Computed values

crystal  case  functional  remark  Hf 4f7/2 binding energy (referenced to the vacuum level of the adsorbate-free surface, calibrated to one measured line) [eV]
hydroxylated monoclinic HfO2(-111), with 2.3 terminal OH and 2.3 bridging OH per nm²  surface Hf atom (bonded to 6 O, and to N of the adsorbate; 1.5 Å below the adsorbate-free surface's top heavy atom; one of 2 alike) beside intact adsorbed Sn(NMe2)4, coverage 0.76 per nm²  HSE06 ΔSCF on r2SCAN+rVV10 geometries  its lab check passed, but had no case like this; its calibration, in a metal, may not carry over; at best metastable, as a reacted form is lower; less sure for a transition metal in a compound  21.30